Calculations on CO2 adsorbed on Al-terminated D023-ZrAl3(110) with rev-vdW-DF2 (remark: this method missed its lab check) yield an adsorption energy (negative values indicate binding) of -1.02 eV and a ΔE_form with H2O, CH4 and H2 gases as the energy reference of 0.97 eV.

Calculations on a Ga dangling bond (backed by two As and one O) with added NH2 near the interface of Al2O3 on Ga-terminated GaAs(001) (0.7 Å into the GaAs from interface 1, the upper cation-terminated (001) face of GaAs against Al2O3) with HISS (remark: one site in one model; the site was built around H, so may be tight; a lower structure may be missing; the passivant also bonds to other atoms; not checked against measurements) yield a binding energy (positive if bound) relative to a free NH2 radical, charge 0 before and after of 3.93 eV, a binding energy (positive if bound) relative to a free NH2 radical, Fermi level at the VBM of GaAs of 2.53 eV, an E_bind (gas-phase NH2 radical reference, >0 = bound), E_F at midgap of GaAs of 3.34 eV and a NH2 dissociation energy to the free NH2 radical, Fermi level at the conduction-band edge of GaAs of 3.57 eV.